Crystal & System & Functional & Remark & Result \\
\hline
Si(100)-(2×1), with one H on each dimer atom & etch step (*Si)2(*SiH)SiF + HF(g) → (*Si)2SiF2 + *SiH2 (HF breaking the Si-Si dimer bond; doped with As; As in place of a subsurface Si, two bonds from the site), 1.18 nm² cell & HSE06-D3(BJ)//r²SCAN+rVV10 & r2SCAN+rVV10 missed its lab check on barriers; a state is metallic, and so sensitive to the k-mesh; for very heavy doping, and the dopant's effect is uncertain by about 0.1 eV; its electronic state is in doubt & intrinsic activation barrier (referenced to the adsorbed reactants) 1.59 eV; barrier height relative to the separated reactants 1.26 eV; Ea (reverse) 2.50 eV \\
a-SiO₂ with a surface OH coverage of 4.1 per nm² & reaction C5H13O3Si* + H* → C5H14O3Si at a full inhibitor layer of trimethoxy(propyl)silane (bound by Si(nPr)(OMe)3 + H* → SiC5H13O2* + CH4O; 2.8 per nm²), 1.45 nm² cell & ωB97M-V//r²SCAN+rVV10 & r2SCAN+rVV10 missed its lab check on layers' densities and losses; a higher saddle may lie on the way; one patch of a glass that a learned potential made; the slab has a lower form & Ea 3.73 eV \\